Calculated properties

| compound | case | theory | result |
|---|---|---|---|
| intermediate of the gas-phase ligand exchange Rh(acac)(cod) + AlH3 → RhH(cod) + AlH2(acac) | singlet, with both the old and the new bonds; acac: acetylacetonate, cod: 1,5-cyclooctadiene | ωB97X-D3(BJ) | scissile Rh–O bond distance 2.08 Å; Mayer bond order of the Rh–O bond broken in the reaction 0.26; scissile Al–H bond distance 1.78 Å; Mayer bond order of the Al–H bond broken in the reaction 0.44; d(Rh–H) for the bond formed by the reaction 1.65 Å; bond order (Mayer) of the Rh–H bond formed on going from reactants to products 0.53 |
| gaseous Rh(hfac)(C2H4)2⁻ | doublet, anion of: bis(ethylene)(hexafluoroacetylacetonato)rhodium | ωB97X-D3(BJ) | centre-to-ligand Rh–O distance 2.029 Å; centre-to-ligand Rh–C distance 2.096 Å; C2H4-Rh-C2H4 angle 97 degrees; smallest C2H4-Rh-O angle 85 degrees; largest C2H4-Rh-O angle 178 degrees; O–Rh–O valence angle 93 deg |
| gas-phase ligand exchange Rh(hfac)(CO)2 + Al(CH3)3 → Rh(CH3)(CO)2 + Al(hfac)(CH3)2 | hfac: hexafluoroacetylacetonate | ωB97X-D3(BJ) | r(Rh–O) of the reacting bond in the first reactant 2.05 Å; first-reactant Mayer bond order for the Rh–O bond that undergoes reaction 0.74; Rh partial charge in the first reactant (Hirshfeld scheme) 0.25 e; second reactant's reacting Al–C bond length 1.96 Å; Mayer bond order (MBO) of the reactive Al–C bond in the second reactant 1.05; q(Al) (Hirshfeld, second reactant) 0.59 e |
| the gas-phase protolysis Rh(acac)(cod) + CH3OH → Rh(CH3O)(cod) + Hacac | Hacac: acetylacetone (enol), acac: acetylacetonate, cod: 1,5-cyclooctadiene | ωB97X-D3(BJ) | r(Rh–O) for the bond formed in the first product 1.97 Å; MBO(Rh–O) for the new bond in the first product 0.61; Hirshfeld stockholder charge on the first product's rhodium atom 0.34 e; r_H–O (new bond in product 2) 1.01 Å; MBO of the newly formed H–O bond in product 2 0.86 |
| gaseous RhOI2⁻ | triplet, anion of: diiodooxorhodium | ωB97X-D3(BJ) | Rh-O internuclear distance 1.676 Å; centre-to-ligand Rh–I distance 2.613 Å; I–Rh–I valence angle 146 deg; I–Rh–O angle 107 deg |
| transition state of the gas-phase silylation Rh(C2H4)2(acac) + Si2H6 → Rh(C2H4)2(SiH3) + SiH3OC(CH3)(CHC(CH3)(O)) | singlet path, step 1 of 2; acac: acetylacetonate | ωB97X-D3(BJ) | scissile Rh–O bond distance 2.04 Å; Mayer bond order of the Rh–O bond broken in the reaction 0.70; distance between the two Si atoms of the breaking bond 2.41 Å; Mayer bond order of the breaking Si–Si bond 0.82; d(Rh–Si) for the bond formed by the reaction 2.70 Å; bond order (Mayer) of the Rh–Si bond formed on going from reactants to products 0.32 |
| product complex of the gas-phase protolysis Rh(acac)(cod) + HI → Rh(cod)I + Hacac | singlet; Hacac: acetylacetone (enol), acac: acetylacetonate, cod: 1,5-cyclooctadiene | ωB97X-D3(BJ) | scissile Rh–O bond distance 2.14 Å; Mayer bond order of the Rh–O bond broken in the reaction 0.17; scissile H–I bond distance 4.25 Å; Mayer bond order of the H–I bond broken in the reaction 0.00; d(Rh–I) for the bond formed by the reaction 2.63 Å; bond order (Mayer) of the Rh–I bond formed on going from reactants to products 0.78 |
| gaseous Rh(thd)(CO)2 | thd: 2,2,6,6-tetramethyl-3,5-heptanedionato | PBE0-D3(BJ) | r(Rh-O) between the central atom and the ligand 2.017 Å; r(Rh-C) between the central atom and the ligand 1.838 Å; IAO atomic charge at the Rh center 0.52 e; central-atom Rh charge from Bader charge analysis 0.75 e |
| gaseous Rh(OAc) | name: (acetato)rhodium | ωB97X-D3(BJ) | centre-to-ligand Rh–O distance 2.207 Å; O–Rh–O valence angle 60 deg |
| gaseous Rh(acac)(cod)⁺ | doublet, cation of: (acetylacetonato)(1,5-cyclooctadiene)rhodium | ωB97X-D3(BJ) | centre-to-ligand Rh–O distance 1.988 Å; shortest center-to-ligand Rh-C distance 2.198 Å; largest Rh–C separation between centre and ligand 2.213 Å; O–Rh–O valence angle 93 deg; O-Rh-cod angle 134 degrees |
| the product complex of the gas-phase ligand exchange Rh(C2H4)2(acac) + AlH3 → RhH(C2H4)2 + AlH2(acac) | singlet; acac: acetylacetonate | ωB97X-D3(BJ) | scissile Rh–O bond distance 2.56 Å; Mayer bond order of the Rh–O bond broken in the reaction 0.06; scissile Al–H bond distance 3.41 Å; Mayer bond order of the Al–H bond broken in the reaction 0.00; d(Rh–H) for the bond formed by the reaction 1.50 Å; bond order (Mayer) of the Rh–H bond formed on going from reactants to products 0.95 |